Computed values

Q: What does RPBE give for SrAuSi3 (space group I4mm)?
A: The E_f is -0.3 eV atom⁻¹.

Q: What does HSE06, corrected for spin-orbit coupling give for vacancy-ordered double perovskite Cs2TeBr6?
A: The E_f is -1.2 eV atom⁻¹.